DFT results

Calculations on a dilute Sc solute in Ta2Nb5Co6 in R-3m with r²SCAN yield an enthalpy of solution of Sc of 0.05 eV, a heat of solution of scandium at its solubility limit of 0.51 eV and a Sc impurity relaxation volume Ω_rel of 1.5 Å³.